Simulation summary

| compound | case | method | remark | P–Te distance to the 4 nearest Te neighbors [Å] | P–Te bond-stretching stiffness for each of the 4 Te atoms closest to P [eV/Å²] |
|---|---|---|---|---|---|
| zinc-blende ZnTe | P<sub>Zn</sub>, net charge +1 e | HSE | from a small supercell, whose images affect the defect strongly | 2.71 | 2.4 |